Compound, Space group, experiment, Method, Result
ordered Sr0.5Ca0.5TeO3, P2_1/c, -, r2SCAN, average electron effective mass 1.78 m₀
RuBe3, Fm-3m, -, r2SCAN, magnetic moment 0.00 μB/atom
ScRuP, P-62m, -, "r2SCAN, for the best-conducting or the mean polarisation", photon energy for an interband contribution of 1 to the imaginary permittivity (light polarized along the best-conducting direction or polarization-averaged) 0.38 eV; lowest plasmon energy ħω_p (highest-conductivity or averaged polarization) 20.38 eV
PbSbTe, P-3m1, -, r2SCAN, V/N 36.3 Å³/atom
YPt2, Fd-3m, -, r2SCAN+rVV10, heat of formation -1.16 eV atom⁻¹
BaPtSb, P6_3/mmc, -, r2SCAN, magnetic moment 0.00 μB/atom
K3Pd7B2, R-3m, -, r2SCAN, "rms group velocity of electrons at the Fermi energy 5.62 10⁵ m/s; ω_p,mid/ω_p,min 1.3"
Tl2HgGeSe4, I-42m, -, r2SCAN+rVV10, magnetic moment 0.00 μB/atom
CoSi, P-62m, CoSi (P213): resistivity 86 μΩ cm (lowest of listed values), PBEsol, electrical resistivity at 300 K 6.5 μΩ-cm
Li2TlAlS4, I-4, -, "a calculation of effective masses (r2SCAN on HSE06's structure, without spin-orbit coupling)", abs(E_v↑ − E_v↓) 0.00 eV
LiBF4, I-4, -, r2SCAN+rVV10, min ω_opt(Γ) 72 cm^-1; highest optical phonon frequency for q → 0 including the nonanalytic term 1156 cm^-1; average frequency of the IR-active modes 178 cm^-1
Li2HgSn, I4/mmm, -, LDA, magnetic moment 0.00 μB/atom
Ba7PbCl16, Fm-3m, -, PBEsol, heat of formation -2.47 eV atom⁻¹
Hf3Tc3BeGe2, P-62m, -, PBEsol, V/N 15.4 Å³/atom
LiPd2Ag2, R-3m, -, r2SCAN, magnetic moment 0.00 μB/atom
CaY2SbPo2, P-3m1, -, "phonons alone in r2SCAN, at 300 K", "electron λ_mfp (300 K, r2SCAN) 11.1 nm"